Computed values

La3Au2Ge2 (C2/m) by r2SCAN meta-GGA → Im ε_inter at ħω = 0.5 eV 45, Im ε_inter at ħω = 0.75 eV 32, Im ε_inter at ħω = 1 eV 21, Im ε_inter at ħω = 1.25 eV 19, Im ε_inter at ħω = 1.5 eV 17, Im ε_inter at ħω = 2 eV 17
CaLa2SnO (P4/mmm) by r²SCAN+rVV10 → DOS at the Fermi level 0.74 per eV per atom
Cu2GeSiTe4 (Fmm2) by r²SCAN+rVV10 → wavelength of the dip in R(λ) 630 nm, reflectivity at the dip 36 %
Na3InV2O8 (C2/m) by r2SCAN meta-GGA → effective electron mass in the b direction 1.8 m_0, effective mass of conduction electrons along a direction inclined 5° to the reciprocal lattice vector a* 4.7 m_0, conduction-band effective mass at 5° from the c axis 16 m_0
LaMgCu2Zn (I-4m2) by r2SCAN meta-GGA → NN Cu–Cu separation 2.52 Å, NN Cu–Zn separation 2.65 Å, NN Mg–Cu separation 2.65 Å, NN La–Cu separation 3.12 Å
Ca2Ni2P (C2/c) by r2SCAN meta-GGA → average Bader charge of Ca 1.30 e, average Bader charge of Ni -0.72 e, average Bader charge of P -1.15 e
Li2Mn(SO4)2·2H2O (P21/c) by r²SCAN+U+rVV10 → conduction-band effective mass along c 0.56 m_0, effective electron mass in the b direction 0.64 m_0, me* (⊥ bc) 0.70 m_0
Sc8P3Te3Se (R-3m) by r2SCAN meta-GGA → DOS at the Fermi level 0.46 per eV per atom
HgC10N2H8Br2 (Cmmm) by GW (G0W0 from r²SCAN) → calculated band gap 3.75 eV
La2Pd6P (R-3m) by r2SCAN meta-GGA → ΔHf -0.89 eV per atom
Gd3N2S (P-3m1), recoil-free γ-ray resonance absorption by gadolinium-155 by r2SCAN meta-GGA → ⟨δ⟩ relative to the SmPd3 source 0.49 mm/s
La4Ni2Cu5 (P2/m) by r2SCAN meta-GGA → average Bader charge of La 1.34 e, average Bader charge of Ni -0.82 e, average Bader charge of Cu -0.74 e
Cs2SnSeS2 (C2/m) by r²SCAN+rVV10 → single-crystal elastic constant C46 0.1 GPa
LaNi3Ir2 (Cmmm) by r2SCAN meta-GGA → ⟨V_Bader⟩(La) 18.8 Å^3, ⟨V_Bader⟩(Ni) 11.8 Å^3, ⟨V_Bader⟩(Ir) 19.1 Å^3
Pd3VS4 (P-43m) by r2SCAN meta-GGA → occupation n_4d per Pd atom 9.0, barycentre of the filled part of the Pd 4d band referenced to the Fermi energy -3.10 eV, occupation n_3d per V atom 4.0, barycentre of the filled part of the V 3d band referenced to the Fermi energy -2.89 eV, occupation n_3p per S atom 4.4, barycentre of the filled part of the S 3p band referenced to the Fermi energy -4.35 eV
SrCuGaF6 (C2) by HSE06 hybrid DFT → calculated band gap 2.98 eV
Cs3PaSe8 (I-42m) by HSE06 hybrid DFT → calculated band gap 2.31 eV
RbAgCuF6 (C2) by r2SCAN meta-GGA → hole mass 3° off the a-axis 16 m_0
RbKGeSe2S (C2/m) by r²SCAN+rVV10 shifted to the HSE06 gap → static index of refraction (electronic only) 2.03, high-frequency dielectric constant 4.13, index of refraction n for 589 nm light 2.12, Δn(λ → ∞) 0.176, Δn(589 nm) 0.212, V-number 15
V3WMn2 (P4/mmm) by r2SCAN meta-GGA (remark: metallic, and in good metals electrons carry most of the heat) → bulk modulus divided by modulus of rigidity 1.25, longitudinal sound velocity vL 5.42 km/s, sound velocity vT (shear mode) 3.37 km/s, average sound speed v_avg 3.72 km/s, Debye temperature θD 462 K, minimum lattice thermal conductivity 1.2 W/(m·K)
NaNS2O4F2 (P21/c) by r2SCAN meta-GGA → rate of change of the band gap with pressure 84.3 meV/GPa, calculated volumetric deformation potential of the energy gap -0.92 eV, calculated slope of the minimum direct gap vs. ln(V/V0) -0.92 eV, inverse volume compressibility 10.9 GPa
La2VIr4Si3 (P-4m2) by r2SCAN meta-GGA → magnitude of the V spin magnetic moment with spin-orbit coupling 0.88 Bohr magnetons
CuS2 (Pnnm) by r2SCAN meta-GGA → ρλ along the worst axis 15.0 ×10⁻¹⁶ Ω m²
RbLi2BiCl6 (R-3) by r²SCAN+rVV10 → ΔHf -1.80 eV per atom